DFT results

According to r2SCAN, In1 N1 Ti2 (R-3m, No. 166) has a bulk modulus of 145 GPa.
At the PET-OMAD-S (machine-learned potential) level, C8 Si5 Ti3 (P3m1, No. 156) shows a bulk modulus of 187 GPa.